First-principles data

Ag2 Au5 Mg2 [No. 2] / DFT (r2SCAN) / electric field gradient (EFG) Vzz at magnesium nuclei: 0.33 ×10²¹ V/m² / asymmetry parameter of the electric field gradient at Mg: 0.38 / absolute value of the nuclear quadrupole coupling constant of magnesium: 1.59 MHz / highest NQR transition frequency for Mg: 0.465 MHz / electric field gradient (EFG) Vzz at silver nuclei: -2.82 ×10²¹ V/m² / asymmetry parameter of the electric field gradient at Ag: 0.40
Bi1 Fe1 La2 Y1 [No. 123] / r²SCAN+rVV10 / electric field gradient (EFG) Vzz at iron nuclei: -9.81 ×10²¹ V/m² / asymmetry parameter of the electric field gradient at Fe: 0.00 / electric field gradient (EFG) Vzz at bismuth nuclei: 1.17 ×10²¹ V/m² / asymmetry parameter of the electric field gradient at Bi: 0.00 / absolute value of the nuclear quadrupole coupling constant of bismuth: 11.9 MHz / highest NQR transition frequency for Bi: 1.98 MHz
Ba1 Fe1 La2 S5 [No. 140] / DFT (r2SCAN) / electric field gradient (EFG) Vzz at barium nuclei: -3.97 ×10²¹ V/m² / asymmetry parameter of the electric field gradient at Ba: 0.00 / absolute value of the nuclear quadrupole coupling constant of barium: 22.6 MHz / highest NQR transition frequency for Ba: 11.3 MHz / electric field gradient (EFG) Vzz at lanthanum nuclei: -3.52 ×10²¹ V/m² / asymmetry parameter of the electric field gradient at La: 0.73
Ca2Cu3AlSi4 [P-4m2] / DFT (r2SCAN) / electric field gradient (EFG) Vzz at calcium nuclei: 1.51 ×10²¹ V/m² / asymmetry parameter of the electric field gradient at Ca: 0.13 / absolute value of the nuclear quadrupole coupling constant of calcium: 1.49 MHz / highest NQR transition frequency for Ca: 0.318 MHz / electric field gradient (EFG) Vzz at aluminum nuclei: -1.20 ×10²¹ V/m² / asymmetry parameter of the electric field gradient at Al: 0.00
Fe1 Ge4 La2 Ni1 [No. 38] / DFT (r2SCAN) / electric field gradient (EFG) Vzz at iron nuclei: 4.74 ×10²¹ V/m² / asymmetry parameter of the electric field gradient at Fe: 0.57 / electric field gradient (EFG) Vzz at nickel nuclei: 2.10 ×10²¹ V/m² / asymmetry parameter of the electric field gradient at Ni: 0.58 / absolute value of the nuclear quadrupole coupling constant of nickel: 8.23 MHz / highest NQR transition frequency for Ni: 4.34 MHz
B10 Ce2 Ni1 [No. 55] / DFT (r2SCAN) / electric field gradient (EFG) Vzz at nickel nuclei: 3.83 ×10²¹ V/m² / asymmetry parameter of the electric field gradient at Ni: 0.95 / absolute value of the nuclear quadrupole coupling constant of nickel: 15.0 MHz / highest NQR transition frequency for Ni: 8.56 MHz
Rb3MgHg2Cl9 [P-3m1] / r²SCAN+rVV10 / electric field gradient (EFG) Vzz at magnesium nuclei: 0.078 ×10²¹ V/m² / asymmetry parameter of the electric field gradient at Mg: 0.00 / absolute value of the nuclear quadrupole coupling constant of magnesium: 0.373 MHz / highest NQR transition frequency for Mg: 0.112 MHz
Mn2 N1 Pd1 [No. 166] / DFT (r2SCAN) / electric field gradient (EFG) Vzz at manganese nuclei: -1.20 ×10²¹ V/m² / asymmetry parameter of the electric field gradient at Mn: 0.71 / absolute value of the nuclear quadrupole coupling constant of manganese: 9.58 MHz / highest NQR transition frequency for Mn: 2.66 MHz / electric field gradient (EFG) Vzz at nitrogen nuclei: 1.07 ×10²¹ V/m² / asymmetry parameter of the electric field gradient at N: 0.87
Cu3 La2 Ru1 [No. 8] / DFT (r2SCAN) / electric field gradient (EFG) Vzz at ruthenium nuclei: -8.06 ×10²¹ V/m² / asymmetry parameter of the electric field gradient at Ru: 0.13 / absolute value of the nuclear quadrupole coupling constant of ruthenium: 89.7 MHz / highest NQR transition frequency for Ru: 26.8 MHz
Au1 Cu1 F6 Rb2 [No. 139] / DFT (r2SCAN) / electric field gradient (EFG) Vzz at rubidium nuclei: 0.55 ×10²¹ V/m² / asymmetry parameter of the electric field gradient at Rb: 0.62 / absolute value of the nuclear quadrupole coupling constant of rubidium: 1.77 MHz / highest NQR transition frequency for Rb: 0.941 MHz / electric field gradient (EFG) Vzz at copper nuclei: -15.0 ×10²¹ V/m² / asymmetry parameter of the electric field gradient at Cu: 0.28
Br6 Cu2 Hg1 K2 [No. 12] / r²SCAN+rVV10 / electric field gradient (EFG) Vzz at potassium nuclei: -0.66 ×10²¹ V/m² / asymmetry parameter of the electric field gradient at K: 0.32 / absolute value of the nuclear quadrupole coupling constant of potassium: 0.957 MHz / highest NQR transition frequency for K: 0.487 MHz / electric field gradient (EFG) Vzz at copper nuclei: 9.45 ×10²¹ V/m² / asymmetry parameter of the electric field gradient at Cu: 0.07
Cu4 S2 Se1 Te1 [No. 82] / DFT (r2SCAN) / electric field gradient (EFG) Vzz at copper nuclei: 4.37 ×10²¹ V/m² / asymmetry parameter of the electric field gradient at Cu: 0.39 / absolute value of the nuclear quadrupole coupling constant of copper: 23.3 MHz / highest NQR transition frequency for Cu: 11.9 MHz / electric field gradient (EFG) Vzz at tellurium nuclei: 1.75 ×10²¹ V/m² / asymmetry parameter of the electric field gradient at Te: 0.00
Be3 Cd4 O12 Si3 Te1 [No. 218] / DFT (r2SCAN) / electric field gradient (EFG) Vzz at tellurium nuclei: 0.00 ×10²¹ V/m²
Ga2 In3 Ni4 [No. 12] / DFT (r2SCAN) / electric field gradient (EFG) Vzz at gallium nuclei: 14.6 ×10²¹ V/m² / asymmetry parameter of the electric field gradient at Ga: 0.28 / absolute value of the nuclear quadrupole coupling constant of gallium: 60.2 MHz / highest NQR transition frequency for Ga: 30.5 MHz
Ga1 Sb2 Ti8 [No. 12] / DFT (r2SCAN) / electric field gradient (EFG) Vzz at gallium nuclei: -1.64 ×10²¹ V/m² / asymmetry parameter of the electric field gradient at Ga: 0.87 / absolute value of the nuclear quadrupole coupling constant of gallium: 6.77 MHz / highest NQR transition frequency for Ga: 3.79 MHz / electric field gradient (EFG) Vzz at antimony nuclei: 6.10 ×10²¹ V/m² / asymmetry parameter of the electric field gradient at Sb: 0.24
Cr1 O24 P6 Ti3 [No. 146] / DFT (r2SCAN) / electric field gradient (EFG) Vzz at chromium nuclei: 0.37 ×10²¹ V/m² / asymmetry parameter of the electric field gradient at Cr: 0.00 / absolute value of the nuclear quadrupole coupling constant of chromium: 1.33 MHz / highest NQR transition frequency for Cr: 0.667 MHz
Mg2(PO4)(OH) [Pnma] / DFT (r2SCAN) / electric field gradient (EFG) Vzz at hydrogen nuclei: 4.25 ×10²¹ V/m² / asymmetry parameter of the electric field gradient at H: 0.06 / absolute value of the nuclear quadrupole coupling constant of hydrogen: 0.294 MHz / highest NQR transition frequency for H: 0.225 MHz / electric field gradient (EFG) Vzz at phosphorus nuclei: -1.38 ×10²¹ V/m² / asymmetry parameter of the electric field gradient at P: 0.74
Al1 F3 H2 O2 Pb1 [No. 2] / r²SCAN+rVV10 / electric field gradient (EFG) Vzz at lead nuclei: -18.7 ×10²¹ V/m² / asymmetry parameter of the electric field gradient at Pb: 0.78 / electric field gradient (EFG) Vzz at aluminum nuclei: 0.28 ×10²¹ V/m² / asymmetry parameter of the electric field gradient at Al: 0.92 / absolute value of the nuclear quadrupole coupling constant of aluminum: 0.993 MHz / highest NQR transition frequency for Al: 0.266 MHz
Br6 Cd1 Cs2 H2 [No. 12] / r²SCAN+rVV10 / electric field gradient (EFG) Vzz at cesium nuclei: 2.77 ×10²¹ V/m² / asymmetry parameter of the electric field gradient at Cs: 0.54 / absolute value of the nuclear quadrupole coupling constant of cesium: 0.230 MHz / highest NQR transition frequency for Cs: 0.048 MHz / electric field gradient (EFG) Vzz at cadmium nuclei: 13.3 ×10²¹ V/m² / asymmetry parameter of the electric field gradient at Cd: 0.04
Zr5In2Ge2 [Cmce] / DFT (r2SCAN) / electric field gradient (EFG) Vzz at indium nuclei: 13.8 ×10²¹ V/m² / asymmetry parameter of the electric field gradient at In: 0.13 / absolute value of the nuclear quadrupole coupling constant of indium: 258 MHz / highest NQR transition frequency for In: 43.0 MHz / electric field gradient (EFG) Vzz at germanium nuclei: 6.24 ×10²¹ V/m² / asymmetry parameter of the electric field gradient at Ge: 0.11
Al3 Ga2 Ti3 [No. 47] / DFT (r2SCAN) / electric field gradient (EFG) Vzz at gallium nuclei: -5.53 ×10²¹ V/m² / asymmetry parameter of the electric field gradient at Ga: 0.67 / absolute value of the nuclear quadrupole coupling constant of gallium: 22.8 MHz / highest NQR transition frequency for Ga: 12.2 MHz
Al12 Au1 La4 [No. 229] / DFT (r2SCAN) / electric field gradient (EFG) Vzz at lanthanum nuclei: 7.51 ×10²¹ V/m² / asymmetry parameter of the electric field gradient at La: 0.00 / absolute value of the nuclear quadrupole coupling constant of lanthanum: 37.4 MHz / highest NQR transition frequency for La: 8.02 MHz / electric field gradient (EFG) Vzz at gold nuclei: 0.00 ×10²¹ V/m²
Bi1 Sb1 Y2 [No. 141] / r²SCAN+rVV10 / electric field gradient (EFG) Vzz at antimony nuclei: -1.24 ×10²¹ V/m² / asymmetry parameter of the electric field gradient at Sb: 0.00 / absolute value of the nuclear quadrupole coupling constant of antimony: 16.3 MHz / highest NQR transition frequency for Sb: 4.89 MHz
B2 Ga1 Nb5 [No. 140] / DFT (r2SCAN) / electric field gradient (EFG) Vzz at gallium nuclei: 0.99 ×10²¹ V/m² / asymmetry parameter of the electric field gradient at Ga: 0.00 / absolute value of the nuclear quadrupole coupling constant of gallium: 4.11 MHz / highest NQR transition frequency for Ga: 2.06 MHz / electric field gradient (EFG) Vzz at boron nuclei: 0.58 ×10²¹ V/m² / asymmetry parameter of the electric field gradient at B: 0.18